Computed values

hydroxylated (101) face of α-cristobalite SiO2 with 4.9 OH nm⁻² present as single silanols, band of the torsion of OH bonded to Si (one mode per cell) at the reacting site before the step O-HfBr3* + H2S → O-HfBr2(SH)* + HBr (earlier: HfBr4 binds at O-H and loses Br as HBr), 1.6 nm² cell by r2SCAN+rVV10 (remark: not checked against measurements) → IIR per cell (E ⊥ surface) 0.7 km/mol